DFT (PBEsol) gives TiMoPtSi3 (Amm2, orthorhombic) a longest distance from Pt to its first shell of neighbours of 2.366 Å.

DFT (PBEsol) predicts that BaCd2 (P6/mmm, hexagonal) (remark: doubtful) has a density of 6.530 g/cm³.

MS0 predicts that Cs2ScI5 (P4/mmm, tetragonal) has a volume of 52.0 Å³ per atom.

r2SCAN+rVV10 predicts that Hf2NbSe3Te3 (P3m1, trigonal) ((0001) in-plane biaxial strain of +2%) has a lattice constant a of 3.831 Å, a lattice constant c of 19.43 Å, a density of 7.191 g/cm³, a mean distance to the nearest neighbour of 2.753 Å, a shortest distance from Se to its first shell of neighbours of 2.652 Å and a longest distance from Se to its first shell of neighbours of 2.685 Å.